Computed values

1. orthorhombic Cr2 P4 Ta1 W1 (#38): rSCAN density of states within about 0.2 eV of the Fermi energy 0.388 states/eV per atom
2. HfGeO4 (P-4m2): SCAN electron band mass 0.29 m_0
3. 3C-SiC (F-43m), +4.5% shear strain between [001] and [110]: GW (G0W0@LDA) theoretical bandgap energy 2.0 eV; vs experiment: unstrained SiC (β (cubic, 3C), F-43m): band gap 2.3 eV
4. rhombohedral Mn1 O3 Zr1 (#161): DFT-PBE (remark: not the ground state) magnetic moment 1.0 Bohr magnetons per atom
5. hexagonal Si2 Ti1 W1 (#187): DFT-PBEsol E_form -0.4 eV/atom
6. trigonal Cd1 Pb1 S2 (#156), at 3 GPa: PBE0@PBE theoretical lowest direct bandgap 3.167 eV
7. Ga2NP (P-6m2): PBE+D3(BJ) E_form 0.4 eV/atom
8. rhombohedral Ag1 Cu3 Ni2 Sn2 (#160): DFT-PBEsol E_form 0.0 eV/atom
9. monoclinic ordered Ga₀.₅Al₀.₅NO₄ (#5), (001) in-plane biaxial strain of +1.6%, no out-of-plane cell relaxation: DFT-PBE strain-induced change in total energy 1.087 meV per atom, average in-plane stress (tensile positive) 1.540 GPa
10. trigonal Cd1 Cu1 Ga1 O3 (#156), at 8 GPa: DFT-PBEsol density of states within about 0.2 eV of the Fermi energy 0.567 states/eV per atom
11. MnNiAs2 (P-3m1), -3.6% biaxial strain in the (0001) plane: MACE-MPA-0 (machine-learned potential) (remark: not the ground state) cell volume per atom 15 Å3/atom
12. Si3CO8 (Cmmm): DFT (r2SCAN) (remark: doubtful: it includes the strain energy of another functional's geometry) E_form -1.9 eV/atom
13. orthorhombic Cu1 Na1 S4 Y2 (#63), uniaxial strain ∥ [001]: +0.75%: DFT-PBEsol theoretical bandgap energy 0.8 eV
14. tetragonal Bi1 Ca1 F1 Mg1 (#129): DFT-PBEsol E_form -1.8 eV/atom
15. trigonal ordered CdSe₀.₅Te₀.₅ (#156), -1.5% (0001) biaxial strain: DFT-PBE cell volume per atom 32 Å3/atom
16. Sr2HfTiO6 (P4/mmm), +2.4% uniaxial strain along [001]: DFT-PBEsol strain-induced change in total energy 6.611 meV per atom, σ (uniaxial, tension positive) 6.893 GPa